Computed values

Calculations on Mo_Nb in trigonal Mg₃Nb₆O₁₁ (P-3m1) (1 in 12) with r2SCAN+D3(BJ)-ATM yield a substitution energy E_sub of 1.49 eV.